Calculated properties

hybrid DFT (HSE06) gives the 2H-YCuO2(11-20) surface (space group #194) (slab thickness = 8.8 Å) a mean distance to the closest neighbouring atom of 1.907 Å, a height difference between the highest and lowest nuclei in the film of 6.863 Å and a min. internuclear distance of 1.800 Å.
DFT (PBEsol) gives ScIn5CN5 (space group #1) (close dopant pair) an energy of the pair relative to the two isolated defects of -0.682 eV.
GAM predicts that neutral antisite Sn on the S sublattice (next to 1 Pt and 2 Sn) in Sn3PtS8 (space group #166) (24-atom host supercell, chemical potentials taken from the elemental phases) (remark: doubtful: it includes the strain energy of another functional's geometry) has an energy of formation of 1.03 eV.
hybrid DFT (HSE06) predicts that the BaPtPdIn2(100) surface (space group #129) (slab thickness = 9.5 Å) (remark: doubtful: the cells may differ in a second way, such as a distortion that only some of them made, so their differences needn't come from the stated change) has a density of states within about 0.2 eV of the Fermi energy of 0.439 states/eV per atom.
HSE12s gives a neutral W monovacancy in WMo3N2 (space group #115) (periodic cell with 24 atoms) a density of states within about 0.4 eV of the Fermi energy of 0.444 states/eV per atom.
OFR2 predicts that Zr6N5O (space group #12) has a calculated band gap of 0.00 eV.
DFT (PBEsol) predicts that the (10-10) surface of Mg3Pd2Ag3 (space group P-62m) (18.8 Å film) has a WF of 4.09 eV.
r²SCAN+SOC predicts that the PtAgBi2(11-20) surface (space group #164) (slab thickness = 8.9 Å) has a density of states within about 0.2 eV of the Fermi energy of 0.515 states/eV per atom.
DFT (r2SCAN) gives CoAgCu5 (space group R3m) a V/N of 12.3 Å3/atom.
hybrid DFT (HSE06) predicts that Al at the Bi position in tetragonal zircon BVO (space group #141) (1 out of 6) has a calculated largest E_g near the Fermi energy of 4.151 eV and a calculated occupied-unoccupied gap of 4.151 eV.
DFT (PBEsol) gives the Y3Au2Ga(110) surface (space group #123) (slab thickness = 7.5 Å) a calculated band gap of 0.00 eV.
rev-vdW-DF2 gives BaSb2O4 (space group #12) a V/N of 20.6 Å3/atom.
WC predicts that the TaNi2Al3(110) surface (space group #123) (slab thickness = 4.0 Å) has a calculated band gap of 0.00 eV.
HSE12 predicts that Ga at the In position (site 1 of 6) in In6AlP6As (space group #160) (1 out of 18) has a calculated largest E_g near the Fermi energy of 1.526 eV and a calculated occupied-unoccupied gap of 1.526 eV.
PET-OMAD-S (machine-learned potential) predicts that Pd at the Au position (site 2 of 5) in Au14ZnIn (space group #123) (1 out of 28) has a substitution energy E_sub of -0.25 eV.
DFT (r2SCAN) gives the YScInAl(110) surface (space group #216) (slab thickness = 10.0 Å) a mean distance to the closest neighbouring atom of 3.045 Å, a height difference between the highest and lowest nuclei in the film of 8.010 Å and a min. internuclear distance of 3.013 Å.
DFT (r2SCAN) predicts that Pt substituting for Pd (next to 3 Ge and 9 Pd) in Pd25Ge9 (space group P-3) (1 in 25) has a unit-cell parameter a of 7.398 Å, a c of 10.69 Å, an avg. dopant–NN distance (12 neighbors) of 2.758 Å and a relative change in volume per atom of 0.177 %.
optB88-vdW predicts that the (11-20) surface of RbSnInCl6 (space group P312) (10.6 Å film) (remark: doubtful: it includes the strain energy of another functional's geometry) has a surface formation energy of 0.22 J/m2.
optB86b-vdW predicts that the ruthenium(0001) surface (space group #166) (slab thickness = 10.7 Å) has a surface formation energy of 2.95 J/m2.
rMS-RPBEl predicts that Cr at the Si position (9-fold site) in pentaniobium trisilicide (space group #69) (1 out of 12) has a density of states within about 0.4 eV of the Fermi energy of 0.485 states/eV per atom.
r²SCAN+SOC gives Sc2Te3 (space group R-3) a calculated band gap of 0.27 eV.
hybrid DFT (HSE06) gives W at the Ti position in TiRh3 (space group #221) (1 out of 8) a density of states within about 0.4 eV of the Fermi energy of 0.493 states/eV per atom.
DFT (PBEsol) gives neutral antisite In on the Ni sublattice (site 3 of 3) in Ni5Zn4In (space group #123) (periodic cell with 40 atoms) a density of states within about 0.4 eV of the Fermi energy of 0.454 states/eV per atom.
DFT (PBEsol) gives the CsCNSe(010) surface (space group #62) (slab thickness = 12.7 Å) a surface formation energy of 0.09 J/m2.